Simulation summary

compound; symmetry; system; method; remark; specific surface energy [J m-2]
Ag2ZnSiS4; Pmn21; (010) surface, 13.8 Å film; optB88-vdW; doubtful: it includes the strain energy of another functional's geometry; 0.40
Mg5Pt6In; Immm; (001) slab, thickness t = 18.8 Å; DFT-r2SCAN; -; 1.63
BaAu2BiSb; P4/nmm; (100) surface, 4.9 Å film; DFT-PBEsol; -; 0.56
TiIn3; I4/mmm; (100) slab, thickness t = 8.3 Å; PET-OMAD-S (machine-learned potential); -; 1.05
CaIr2Zn4; I4/mmm; (101) slab, thickness t = 4.1 Å; DFT (LDA); doubtful: it includes the strain energy of another functional's geometry; 2.10
Ta2Nb2Ru; I4/mmm; (110) surface, 4.5 Å film; DFT-HSE06; doubtful: it includes the strain energy of another functional's geometry; 2.70
CsYHgSe3; Cmcm; (110) surface, 8.1 Å film; DFT-HSE06; -; 0.28
Co6Ni3Cu; Amm2; (110) surface, 7.6 Å film; SevenNet-0 (machine-learned potential); -; 2.12
Ta3WC3; R3m; (11-20) slab, thickness t = 4.6 Å; DFT-HSE06; doubtful: it includes the strain energy of another functional's geometry; 3.39
Cs2TiBr5I; I4mm; (100) slab, thickness t = 3.8 Å; DFT (LDA); doubtful: it includes the strain energy of another functional's geometry; 0.16
WRu3Si2; P4/mmm; (110) slab, thickness t = 8.1 Å; DFT-PBEsol; -; 2.56
Sc3GeS2; P-3m1; (11-20) slab, thickness t = 7.4 Å; DFT-HSE06; doubtful: it includes the strain energy of another functional's geometry; 1.25